First-principles data

| Compound | Space group | Theory | Result |
|---|---|---|---|
| monoclinic Ir1 S4 | P2$_{1}$/c | r2SCAN+rVV10 | electronic DOS at the Fermi energy 0.45 per eV per atom |
| Hf2CoCuGe2 | P3m1 | HSE06 | calculated E$_{g}$ 0.0 eV |
| rhombohedral Br9 Cs3 Tb2 | R$\bar{3}$c | r2SCAN+rVV10 | mean Cs Bader volume 39.2 Å3; mean Tb Bader volume 16.5 Å3; mean Br Bader volume 39.5 Å3 |
| orthorhombic Co1 Ni1 Zr1 | Imma | r²SCAN | maximum sphere-projected spin moment 1.41 μ_B |